First-principles data

[r2SCAN-D4//ωB97X-D3(BJ)] dissociative electron attachment to gas-phase AuCl2 yielding AuCl⁻ + Cl (remark: not checked against measurements): thermochemical threshold Eth(0 K) = 0.74 eV
[PBE0-D3(BJ)//ωB97X-D3(BJ)] gas-phase dissociative ionization e⁻ + SbMe2(SMe) → SbMe2 + SMe⁺ + 2 e⁻ (remark: not checked against measurements): thermochemical threshold Eth(0 K) = 11.64 eV
[r2SCAN-D4//ωB97X-D3(BJ)] gas-phase dissociative ionization e⁻ + BH(NMe2)2 → BH(NMe2) + NMe2⁺ + 2 e⁻ (remark: not checked against measurements; a ground state's spin is unsure; the ion is taken intact, though it has a lower isomer): thermochemical threshold Eth(0 K) = 13.03 eV
[CCSD(T)//ωB97X-D3(BJ)] gas-phase dissociative ionization e⁻ + B(vinyl)Cl2 → B(vinyl)Cl + Cl⁺ + 2 e⁻ (remark: not checked against measurements): thermochemical threshold Eth(0 K) = 18.09 eV
[PBE0-D3(BJ)//ωB97X-D3(BJ)] gas-phase dissociative electron attachment e⁻ + ZrCl3(acac) → ZrCl2(acac) + Cl⁻, acac: acetylacetonato (remark: not checked against measurements): thermochemical threshold Eth(0 K) = 0.58 eV
[PBE0-D3(BJ)//ωB97X-D3(BJ)] Sn(O2CH)⁺ + O2CH⁻ channel in the electron-impact ion-pair dissociation of gas-phase Sn(O2CH)2 (remark: not checked against measurements): thermochemical threshold Eth(0 K) = 7.67 eV
[CCSD(T)//ωB97X-D3(BJ)] gas-phase dissociative ionization e⁻ + ZrEtCl → ZrEt + Cl⁺ + 2 e⁻ (remark: not checked against measurements; a ground state's spin is unsure): thermochemical threshold Eth(0 K) = 18.07 eV
[ωB97M-V//ωB97X-D3(BJ)] Hf(OH) + Cl⁺ + 2e⁻ channel in the electron ionization of gas-phase HfCl(OH) (remark: not checked against measurements; the spin-orbit correction may lower a closed shell slightly too much): thermochemical threshold Eth(0 K) = 18.19 eV